DFT results

r²SCAN predicts that CdMgMo2O8 (P2) (remark: doubtful: it includes the strain energy of another functional's geometry) has a formation energy of -2.22 eV/atom.

GGA-PBEsol predicts that Cs6OBr4 (R-3c) has a formation energy of -1.70 eV/atom.

PET-OMat-S (machine-learned potential) predicts that KNa2N9 (#12) has a formation energy of -0.21 eV/atom.

PET-MAD-S 1.6 (machine-learned potential) predicts that TiNbSi4 (#22) has a formation energy of -0.54 eV/atom.

PBE+D3 gives In3P2As (#8) a formation energy of -0.25 eV/atom.

GGA-PBEsol gives K4ZnAs2 (#166) a formation energy of -0.42 eV/atom.

GGA-PBEsol gives CaMoO4 (I41/a) (remark: doubtful: it includes the strain energy of another functional's geometry) a formation energy of -2.58 eV/atom. Measurements on it find a formation enthalpy of -1541.4 kJ/mol (single crystal, 298 K).

r²SCAN predicts that NbTaS3Se (#6) (remark: doubtful: it includes the strain energy of another functional's geometry) has a formation energy of -1.12 eV/atom.

TPSS predicts that ordered In1.5Al0.5O3 (#146) (remark: doubtful: it includes the strain energy of another functional's geometry) has a formation energy of -1.94 eV/atom.

GGA-PBEsol predicts that TaNbTiVSe8 (#2) has a formation energy of -0.75 eV/atom.

SevenNet-l3i5 (machine-learned potential) predicts that ordered In0.75Al0.25P (#8) has a formation energy of -0.33 eV/atom.

r²SCAN gives a sheet of 3R-MoTe2 (R3m) (1 layer) (remark: doubtful: it includes the strain energy of another functional's geometry) a formation energy of -0.31 eV/atom.

r²SCAN+D3(BJ) predicts that Hf3ZrTe5Se3 (#8) has a formation energy of -1.20 eV/atom.

LDA gives NbMoGe4 (#26) (remark: doubtful: it includes the strain energy of another functional's geometry) a formation energy of -0.29 eV/atom.

GGA-PBE predicts that Ti2Si2N4SO (Cm) has a formation energy of -1.37 eV/atom.

SCAN predicts that Rb2KAsCl3F3 (#42) (remark: doubtful: it includes the strain energy of another functional's geometry) has a formation energy of -2.19 eV/atom.

LAK gives Mg3ZnS2Se2 (#42) (remark: doubtful: it includes the strain energy of another functional's geometry) a formation energy of -1.40 eV/atom.

PET-OMat-S (machine-learned potential) gives ordered Cd0.75Hg0.25Te (#221) a formation energy of -0.21 eV/atom.

GGA-PBEsol predicts that B2 SrCd has a formation energy of -0.32 eV/atom.

GGA-PBEsol predicts that orthorhombic PdSi has a formation energy of -0.62 eV/atom. Experiment gives it a formation enthalpy of -57.7 kJ/mol (298 K).

GGA-PBE predicts that IrSn4 (Ccce) has a formation energy of -0.17 eV/atom.

LDA gives a 2D sheet of WS2 (#194) (number of layers: 1) a formation energy of -1.00 eV/atom.

PET-OMat-S (machine-learned potential) predicts that ordered Mg0.5Cd0.5Se (#122) has a formation energy of -0.94 eV/atom.

revPBE gives FeCoPtPdNi8 (#6) (remark: doubtful: it includes the strain energy of another functional's geometry) a formation energy of -0.03 eV/atom.

GGA-PBE gives Mg3P2 (#164) (remark: doubtful: it includes the strain energy of another functional's geometry) a formation energy of -0.66 eV/atom. Experimentally, Mg3P2 (cubic, Ia-3) has a formation enthalpy of -466 kJ/mol, or -0.966 eV/atom.

GGA-PBE predicts that InAlSbAs (Pmn21) has a formation energy of -0.23 eV/atom.

r²SCAN predicts that ScAl2InO6 (R3) (remark: doubtful: it includes the strain energy of another functional's geometry) has a formation energy of -3.03 eV/atom.

GGA-PBE gives eta-AuSn4 (#68) (remark: doubtful: it includes the strain energy of another functional's geometry) a formation energy of 0.01 eV/atom. In experiments on AuSn4 (η, PtSn4 type, Aea2), the formation enthalpy is -39.5 kJ/mol.

SevenNet-l3i5 (machine-learned potential) gives CsAuO (#139) a formation energy of -0.85 eV/atom.

MACE-MPA-0 (machine-learned potential) predicts that InGaAl2Sb4 (#8) has a formation energy of -0.15 eV/atom.

SevenNet-0 (machine-learned potential) predicts that La2YNbO7 (#40) has a formation energy of -3.32 eV/atom.

PBE+D2 gives MoSeTe (#164) (remark: doubtful: it includes the strain energy of another functional's geometry) a formation energy of -0.41 eV/atom.